First-principles data

HSE06 gives CdSnTe2 (R-3m) an electronic density of states near the Fermi level (within about 0.2 eV) of 0.097 states/eV per atom.
r2SCAN-L gives MgTi5 (P-6m2, No. 187) an electronic density of states near the Fermi level (within about 0.2 eV) of 0.978 states/eV per atom.
PBEsol gives TiV2C2 (R-3m, No. 166) an electronic density of states near the Fermi level (within about 0.2 eV) of 0.357 states/eV per atom, a Hill-averaged shear modulus G_H of 141.3 GPa, a VRH-averaged elastic modulus E of 354.1 GPa, an elastic stiffness constant C11 of 459.6 GPa, an elastic stiffness constant C12 of 119.9 GPa and an elastic stiffness constant C13 of 130.9 GPa.
HSE06 predicts that MgAgZn (P-6m2, No. 187) has an electronic density of states near the Fermi level (within about 0.2 eV) of 0.253 states/eV per atom, an avg. Fermi velocity v_F of 11.39 10⁵ m/s, a Hill-averaged shear modulus G_H of 32.45 GPa, a VRH-averaged elastic modulus E of 83.28 GPa, an elastic stiffness constant C11 of 137.2 GPa and an elastic stiffness constant C12 of 60.92 GPa.
HSE12s+SOC gives cubic perovskite BaMoO3 (Pm-3m) (-3% uniaxial strain along [111]) an electronic density of states near the Fermi level (within about 0.2 eV) of 0.319 states/eV per atom, a ΔE vs. the undeformed cell of 7.856 meV/atom and a longitudinal stress in uniaxial tension (+) or compression (−) of -6.910 GPa.
SCAN+rVV10 predicts that Sc3PdN (I4/mcm, No. 140) (on the lattice of Sc3PdO) has an electronic density of states near the Fermi level (within about 0.2 eV) of 0.946 states/eV per atom.
HSE06 predicts that V2WNb2 (R-3m) has an electronic density of states near the Fermi level (within about 0.2 eV) of 1.046 states/eV per atom.
BEEF-vdW gives Bi3Sb2Te (P-3m1, No. 164) an electronic density of states near the Fermi level (within about 0.2 eV) of 0.679 states/eV per atom.
HSE06 gives FeWB4 (Immm, No. 71) an electronic density of states near the Fermi level (within about 0.2 eV) of 0.239 states/eV per atom, a spin polarisation in the vicinity of the Fermi level of -27.87 % and a largest single-site spin moment (m_max) of 3.559 μB.
HSE06 predicts that ZrCu2Sn (P6_3/mmc, No. 194) has an electronic density of states near the Fermi level (within about 0.2 eV) of 0.141 states/eV per atom.
PBEsol predicts that Ta4Nb4MnFe (Cmmm, No. 65) (+0.8% uniaxial strain along [010]) has an electronic density of states near the Fermi level (within about 0.2 eV) of 0.766 states/eV per atom and a longitudinal stress in uniaxial tension (+) or compression (−) of 2.088 GPa.
PBEsol gives Mo3Cr (Pm-3n) an electronic density of states near the Fermi level (within about 0.2 eV) of 0.648 states/eV per atom, a Hill-averaged shear modulus G_H of 114.9 GPa, a VRH-averaged elastic modulus E of 302.6 GPa, an elastic stiffness constant C11 of 538.3 GPa, an elastic stiffness constant C12 of 143.8 GPa and an elastic stiffness constant C44 of 78.76 GPa.
AM05 gives TiRh2Al3 (P4/mmm) (+1.5% biaxial strain in the (001) plane, other dimensions held) an electronic density of states near the Fermi level (within about 0.2 eV) of 0.421 states/eV per atom, a ΔE vs. the undeformed cell of 7.141 meV/atom and an average of the two in-plane principal stresses (tension taken as positive) of 5.428 GPa.
r2SCAN predicts that TaRhCo (P6_3/mmc, No. 194) (+3% biaxial strain in the (0001) plane, other dimensions held) has an electronic density of states near the Fermi level (within about 0.2 eV) of 0.987 states/eV per atom, a ΔE vs. the undeformed cell of 47.20 meV/atom and an average of the two in-plane principal stresses (tension taken as positive) of 17.03 GPa.
WC predicts that epsilon-dititanium nitride (P4_2/mnm, No. 136) (-0.75% uniaxial strain along [110]) has an electronic density of states near the Fermi level (within about 0.2 eV) of 0.491 states/eV per atom.
HISS+SOC gives LaRu2GeP (I4mm) (on the lattice of SrRu2GeP) an electronic density of states near the Fermi level (within about 0.2 eV) of 0.328 states/eV per atom.